DFT results

r²SCAN gives neutral antisite In on the Ga sublattice (4-fold site) in Sr2Mg4InGa3 (P-4m2, no. 115) (30-atom supercell) a N(E) within ~0.4 eV of EF of 0.485 states/eV per atom.